## tetragonal ScZrTiAl (#129), (1 0 0) surface plane, 4.2 Å slab
r2SCAN+SOC results
theoretical bandgap energy: 0.0 eV

## TiSnSSe$_3$, 2D slab
DFT-LDA results
remark: doubtful
workfunction: 6.0 eV